Computed values

With r2SCAN+rVV10, we obtain for ZrHTeBr (R3m) a conduction-band effective mass of 0.82 mₑ.